DFT results

ordered V<sub>3</sub>Sn<sub>0.25</sub>Ge<sub>0.75</sub> (space group Pmmm), Al<sub>Ge</sub> defect (site 2 of 2), substitution level 1/6
functional: hybrid DFT (HSE06)
remark: doubtful: the cell isn't fully relaxed
mean density of states in a window of roughly ±0.4 eV centred on E<sub>F</sub>: 0.725 states/eV per atom

ScIn2CrO6 (space group R3)
functional: DFT (r2SCAN)
electron effective mass: 0.39 m_e

TiPdAu (space group I4mm)
functional: DFT-PBEsol
bulk modulus: 186 GPa

SrMg<sub>4</sub>La (space group F-43m), Mn<sub>Mg</sub> defect, substitution level 1/16
functional: DFT-PBEsol
mean density of states in a window of roughly ±0.4 eV centred on E<sub>F</sub>: 0.903 states/eV per atom
spin polarization P close to the Fermi level: -8.46 %
total spin magnetic moment of the cell: 4.271 μ_B
largest single-site spin moment (m<sub>max</sub>): 4.097 μ_B

YAgS<sub>2</sub> (space group P-42<sub>1</sub>m), (001) surface, 12.2 Å thin film
functional: hybrid DFT (HSE06)
ionization potential (IP): 5.9 eV

Zn<sub>6</sub>S<sub>3</sub>Se<sub>2</sub>Te (space group Cm), neutral Te<sub>i</sub> defect, 36-atom simulation cell, with respect to the elemental phases
functional: DFT (LDA)
remark: doubtful: it includes the strain energy of another functional's geometry
energy of formation: 2.5 eV

Ca<sub>2</sub>Pd<sub>6</sub>Ga (space group C2/m), (001) surface, 5.9 Å thin film
functional: MS-PBEl
work function: 4.7 eV

BiRu3O6 (space group R3), Pb substituting for Ru (site 2 of 3), 1 in 9
functional: vdW-DF2
mean density of states in a window of roughly ±0.4 eV centred on E<sub>F</sub>: 0.604 states/eV per atom

Co<sub>3</sub>Sn<sub>7</sub> (space group Im-3m), Cd<sub>Sn</sub> defect (7-fold site), substitution level 1/28
functional: DFT (r2SCAN)
length of lattice vector a: 9.158 Å
mean dopant-site bond length (CN = 7): 2.821 Å
ΔV<sub>atom</sub>/V<sub>atom</sub>: -0.282 %

ScW2Fe9 (space group R-3m), neutral Fe vacancy (12-fold site), 36-atom cell, from the pure elements
functional: DFT-PBEsol
energy of formation: 1.7 eV

SrCl<sub>4</sub> (space group P-1), (100) surface, 20.3 Å thin film
functional: DFT-PBEsol
conduction band minimum below the vacuum level: 4.7 eV

Te<sub>2</sub>AsPS (space group C2/m)
functional: r²SCAN+D3(BJ)
arithmetic mean of the Voigt and Reuss shear moduli: 24.39 GPa
Young's modulus E in the Hill approximation: 60.15 GPa
highest zone-center phonon frequency of the computed cell: 301.8 1/cm
polycrystalline Poisson's ratio ν (Hill average): 0.233

Zr<sub>4</sub>GeC<sub>2</sub>As, (11-20)-cut slab, thickness ~8 Å, Ti replacing the outermost Zr atoms
functional: DFT (r2SCAN)
mean density of states in a window of roughly ±0.2 eV centred on E<sub>F</sub>: 0.336 states/eV per atom
spin polarization P close to the Fermi level: 8.47 %
largest single-site spin moment (m<sub>max</sub>): 0.303 μ_B

delta-AuSn (space group P63/mmc), As substituting for Au, 1 in 16
functional: hybrid DFT (HSE06)
energy of substitution: 1.0 eV

H<sub>2</sub>InAsO<sub>5</sub> (space group P-1), Zn<sub>In</sub> defect, substitution level 1/4
functional: PET-OMat-S (machine-learned potential)
energy of substitution: 2.2 eV

TiCoNi2Al2 (space group Cmmm), (010) surface, 12.4 Å film
functional: DFT (r2SCAN)
mean density of states in a window of roughly ±0.2 eV centred on E<sub>F</sub>: 0.481 states/eV per atom

BiAlTe<sub>3</sub> (space group P2<sub>1</sub>/m)
functional: PET-OMat-S (machine-learned potential)
lowest ω<sub>opt</sub>(Γ) (< 0 if imaginary): 13.53 1/cm

Ti<sub>4</sub>TaGe<sub>3</sub> (space group I4/mcm), neutral V<sub>Ta</sub> defect, 32-atom simulation cell, with respect to the elemental phases
functional: BEEF-vdW
remark: doubtful: it includes the strain energy of another functional's geometry
energy of formation: 1.7 eV

ZrNi<sub>2</sub>Al<sub>5</sub> (space group I4/mmm), (100) surface, 6.0 Å thin film
functional: PET-MAD-S 1.6 (machine-learned potential)
specific surface energy: 1.9 J/m²

Au<sub>8</sub>AgIn<sub>2</sub> (space group Immm), (001) surface, 17.7 Å thin film
functional: hybrid DFT (HSE06)
work function: 4.5 eV

La3Pt2In3 (space group P-62m)
functional: DFT (r2SCAN)
mean density of states in a window of roughly ±0.4 eV centred on E<sub>F</sub>: 0.588 states/eV per atom

SrS<sub>3</sub> (space group Aea2), (010) surface, 12.1 Å thin film
functional: DFT (r2SCAN)
specific surface energy: 0.3 J/m²

Cd3O2Cl2 (space group P21/c), (001) surface, 14.9 Å film
functional: hybrid DFT (HSE06)
calculated bandgap: 2.9 eV

LiAuH2 (space group R-3m), (11-20) surface, 14.1 Å film
functional: optB86b-vdW
remark: doubtful: it includes the strain energy of another functional's geometry
specific surface energy: 0.5 J/m²

AuSnAs (space group C2)
functional: MACE-MPA-0 (machine-learned potential)
atomic volume: 26 Å^3/atom

IrRh3 (space group I4/mmm)
functional: DFT (r2SCAN)
formation energy per atom: 0.0 eV/atom

Sc<sub>2</sub>Cr<sub>2</sub>CSi<sub>2</sub> (space group C2/m), (100) surface, 8.5 Å thin film
functional: DFT-PBEsol
specific surface energy: 2.8 J/m²

IrCuB (space group Fdd2), (010) surface, 9.9 Å thin film
functional: DFT (r2SCAN)
specific surface energy: 2.0 J/m²

ordered Sc<sub>2</sub>As<sub>0.5</sub>Sb<sub>0.5</sub>Bi (space group P2/m), Sn<sub>Sb</sub> defect, substitution level 1/4
functional: BEEF-vdW
mean density of states in a window of roughly ±0.4 eV centred on E<sub>F</sub>: 0.271 states/eV per atom

Y2SbTe (space group R-3m)
functional: DFT (r2SCAN)
formation energy per atom: -1.5 eV/atom

Sr2Mg4InGa3 (space group P-4m2), neutral In-on-Ga antisite (4-fold site), 30-atom cell, from the pure elements
functional: DFT (r2SCAN)
energy of formation: -0.2 eV

Ti<sub>2</sub>CuAl<sub>3</sub> (space group P6<sub>3</sub>/mmc)
functional: EAM (force field)
remark: doubtful: it relaxed to a cell whose proportions differ from the given one's by over 8%
bulk modulus: 71 GPa